MACE-MPA-0+D3(BJ) (machine-learned potential) predicts that Pb4Zn2N2AsP (Pm) (remark: doubtful: it relaxed to a cell whose proportions differ from the given one's by over 8%) has a shear modulus (Hill average) of 9.17 GPa, a Young's modulus (Hill average) of 24.87 GPa, a Poisson's ratio (Hill average) of 0.356, a longitudinal speed of sound in a polycrystal of 2.250 km/s, a transverse speed of sound in a polycrystal of 1.062 km/s and an elastic Debye temperature of 126.4 K. MACE-MPA-0 (machine-learned potential) predicts that Cr7Ga (I4/mmm) has a shear modulus (Hill average) of 118.4 GPa, a Young's modulus (Hill average) of 294.5 GPa, an elastic constant C11 of 346.1 GPa, an elastic constant C12 of 131.0 GPa, an elastic constant C13 of 106.5 GPa and an elastic constant C33 of 341.5 GPa. PET-MAD-S 1.6 (machine-learned potential) gives Cd6STe5 (P3m1) a shear modulus (Hill average) of 9.70 GPa, a Young's modulus (Hill average) of 26.89 GPa, an elastic constant C11 of 51.90 GPa, an elastic constant C12 of 33.54 GPa, an elastic constant C13 of 29.88 GPa and an elastic constant C33 of 66.12 GPa. MACE-MPA-0+D3(BJ) (machine-learned potential) gives LiZrCoSi (F-43m) (cell parameters taken from LiZrIrSi) a shear modulus (Hill average) of 70.81 GPa, a Young's modulus (Hill average) of 165.7 GPa, an elastic constant C11 of 154.4 GPa, an elastic constant C12 of 48.27 GPa, an elastic constant C44 of 85.88 GPa and a Poisson's ratio (Hill average) of 0.170. PET-OMat-S (machine-learned potential) gives Au4Bi3Sb (I4/mmm) a shear modulus (Hill average) of 15.09 GPa, a Young's modulus (Hill average) of 42.40 GPa, an elastic constant C11 of 142.7 GPa, an elastic constant C12 of 39.57 GPa, an elastic constant C13 of 40.05 GPa and an elastic constant C33 of 145.2 GPa. PET-OMat-S (machine-learned potential) gives CuHg2GaSe4 (Aem2) a shear modulus (Hill average) of 18.71 GPa, a Young's modulus (Hill average) of 49.80 GPa, a highest zone-centre vibration of the computed cell of 230.7 cm⁻¹, an energy relative to the I-4 order of 5.851 meV/atom, a Poisson's ratio (Hill average) of 0.331 and a longitudinal speed of sound in a polycrystal of 3.324 km/s. PBEsol predicts that Cs2HfF4Cl2 (C2/m) has a shear modulus (Hill average) of 5.92 GPa, a Young's modulus (Hill average) of 15.69 GPa, a longitudinal speed of sound in a polycrystal of 2.271 km/s, a transverse speed of sound in a polycrystal of 1.156 km/s and an elastic Debye temperature of 132.6 K. PET-OMat-S (machine-learned potential) predicts that Al3NiS6 (R-3) has a shear modulus (Hill average) of 34.13 GPa, a Young's modulus (Hill average) of 86.29 GPa, an elastic constant C11 of 144.2 GPa, an elastic constant C12 of 36.43 GPa, an elastic constant C13 of 25.58 GPa and an elastic constant C33 of 97.27 GPa. MACE-MPA-0 (machine-learned potential) gives ZnFe3S4 (P-43m) (remark: not the ground state) a shear modulus (Hill average) of 12.15 GPa, a Young's modulus (Hill average) of 32.93 GPa, an elastic constant C11 of 66.47 GPa, an elastic constant C12 of 23.79 GPa, an elastic constant C44 of 8.17 GPa and a Poisson's ratio (Hill average) of 0.356. PET-OMat-S (machine-learned potential) gives V3Mo5 (P4/mmm) a shear modulus (Hill average) of 75.39 GPa, a Young's modulus (Hill average) of 203.7 GPa, an elastic constant C11 of 380.7 GPa, an elastic constant C12 of 147.2 GPa, an elastic constant C13 of 151.3 GPa and an elastic constant C33 of 384.1 GPa. PET-MAD-S 1.6 (machine-learned potential) predicts that PtBiS (P213) has a shear modulus (Hill average) of 33.02 GPa, a Young's modulus (Hill average) of 88.75 GPa, an elastic constant C11 of 141.8 GPa, an elastic constant C12 of 71.45 GPa, an elastic constant C44 of 31.64 GPa and a Poisson's ratio (Hill average) of 0.344. PET-OMat-S (machine-learned potential) predicts that BaCaMn4Sb4 (Pm) (remark: doubtful: it relaxed to a cell whose proportions differ from the given one's by over 8%) has a shear modulus (Hill average) of 23.12 GPa, a Young's modulus (Hill average) of 58.16 GPa, a Poisson's ratio (Hill average) of 0.258, a longitudinal speed of sound in a polycrystal of 3.442 km/s, a transverse speed of sound in a polycrystal of 1.966 km/s and an elastic Debye temperature of 223.8 K. SevenNet-0 (machine-learned potential) predicts that LuCr4Cu3O12 (Im-3) has a shear modulus (Hill average) of 63.26 GPa, a Young's modulus (Hill average) of 172.0 GPa, an elastic constant C11 of 274.9 GPa, an elastic constant C12 of 168.5 GPa, an elastic constant C44 of 71.00 GPa and a Poisson's ratio (Hill average) of 0.359. CHGNet 0.3.0 (machine-learned potential) gives SrSc2FeO6 (R-3) a shear modulus (Hill average) of 45.04 GPa, a Young's modulus (Hill average) of 116.8 GPa, an elastic constant C11 of 210.7 GPa, an elastic constant C12 of 79.10 GPa, an elastic constant C13 of 43.79 GPa and an elastic constant C33 of 137.6 GPa. r²SCAN predicts that CoPtRh3Al3 (P4mm) has a shear modulus (Hill average) of 109.3 GPa, a Young's modulus (Hill average) of 280.8 GPa, an elastic constant C11 of 354.8 GPa, an elastic constant C12 of 129.3 GPa, an elastic constant C13 of 165.7 GPa and an elastic constant C33 of 326.7 GPa. PET-OMAD-S (machine-learned potential) predicts that BeHgGe2As4 (Aem2) has a shear modulus (Hill average) of 32.62 GPa, a Young's modulus (Hill average) of 83.66 GPa, a highest zone-centre vibration of the computed cell of 529.9 cm⁻¹, an energy relative to the I-42m order of 14.51 meV/atom, a Poisson's ratio (Hill average) of 0.282 and a longitudinal speed of sound in a polycrystal of 4.196 km/s. MACE-MPA-0 (machine-learned potential) gives WMn2 (Fd-3m) a shear modulus (Hill average) of 78.46 GPa, a Young's modulus (Hill average) of 208.4 GPa, an elastic constant C11 of 307.1 GPa, an elastic constant C12 of 149.0 GPa, an elastic constant C44 of 78.08 GPa and a Poisson's ratio (Hill average) of 0.328. MACE-MPA-0 (machine-learned potential) gives Sr3Ag2Zn2Sb4 (P-3m1) a shear modulus (Hill average) of 21.38 GPa, a Young's modulus (Hill average) of 54.16 GPa, an elastic constant C11 of 81.66 GPa, an elastic constant C12 of 33.63 GPa, an elastic constant C13 of 22.14 GPa and an elastic constant C33 of 46.85 GPa. MACE-MPA-0 (machine-learned potential) gives Nb2NiAl3 (P63/mmc) a shear modulus (Hill average) of 96.84 GPa, a Young's modulus (Hill average) of 242.1 GPa, an elastic constant C11 of 300.5 GPa, an elastic constant C12 of 92.62 GPa, an elastic constant C13 of 94.34 GPa and an elastic constant C33 of 290.0 GPa. SevenNet-0 (machine-learned potential) predicts that Mn2Ru4SiGe (P4/mmm) (cell parameters taken from Mn2Co4SiGe) has a shear modulus (Hill average) of 82.36 GPa, a Young's modulus (Hill average) of 232.7 GPa, an elastic constant C11 of 570.5 GPa, an elastic constant C12 of 351.8 GPa, an elastic constant C13 of 414.5 GPa and an elastic constant C33 of 510.7 GPa. MACE-MPA-0 (machine-learned potential) gives Ti4CdAu (Pmmn) a shear modulus (Hill average) of 40.73 GPa, a Young's modulus (Hill average) of 109.1 GPa, a Poisson's ratio (Hill average) of 0.339, a longitudinal speed of sound in a polycrystal of 4.612 km/s, a transverse speed of sound in a polycrystal of 2.276 km/s and an elastic Debye temperature of 292.3 K. r²SCAN gives Ga4PAs3 (Amm2) a shear modulus (Hill average) of 49.99 GPa, a Young's modulus (Hill average) of 123.1 GPa, a Poisson's ratio (Hill average) of 0.231, a Vickers hardness (empirical estimate) of 7.548 GPa and a longitudinal speed of sound in a polycrystal of 5.333 km/s. MACE-MPA-0 (machine-learned potential) predicts that ZnIn2GeO6 (P-6m2) has a shear modulus (Hill average) of 40.00 GPa, a Young's modulus (Hill average) of 107.4 GPa, an elastic constant C11 of 213.4 GPa, an elastic constant C12 of 140.7 GPa, an elastic constant C13 of 92.48 GPa and an elastic constant C33 of 97.11 GPa. r2SCAN+D3(BJ) gives ZrP2O6H2 (P-3m1) (cell parameters taken from ZrP2O6F2) a shear modulus (Hill average) of 20.64 GPa, a Young's modulus (Hill average) of 49.82 GPa, an elastic constant C11 of 158.0 GPa, an elastic constant C12 of 49.54 GPa and an elastic constant C13 of 5.67 GPa.